When TaCoCuAl in F-43m, cubic is calculated with PBEsol, the energy of formation is -0.3 eV per atom.

When CoNi2Al2 in R-3m, rhombohedral is calculated with r2SCAN, the volume is 12 Å³ per atom.

We ran SevenNet-0 (machine-learned potential) on ordered Zn0.75Cd0.25GeN2 in P1, triclinic and found that its energy of formation is -0.2 eV per atom.

We ran HISS on a (001)-oriented LaCrS3 surface in Pnma, orthorhombic (13.0 Å thick film) and found that its electron affinity is 3.9 eV.

When NiAgPd2In in Cm is calculated with r2SCAN, the density of states within about 0.4 eV of the Fermi level is 0.547 states/eV per atom, the spin polarisation near the Fermi level is -38.51 % and the largest spin moment on one atom is 1.068 μB.

We ran r2SCAN on a (100)-oriented IrPdGe surface in P4/nmm, tetragonal (7.7 Å thick film) and found that its work function is 4.9 eV.

We ran r2SCAN on Sr-site K in strontium scandate (SrSc2O4) in Cmcm, orthorhombic (1/6 substitution) and found that its lattice constant a is 3.163 Å, its lattice constant b is 10.46 Å, its lattice constant c is 10.70 Å, its mean distance from the doped site to its 6 nearest neighbours is 2.613 Å and its change in volume per atom is 0.554 %.

When a (010)-oriented NiPS surface in P2_1/c, monoclinic (5.5 Å thick film) is calculated with HSE06 (remark: doubtful: it includes the strain energy of another functional's geometry), the surface energy is 0.5 J/m².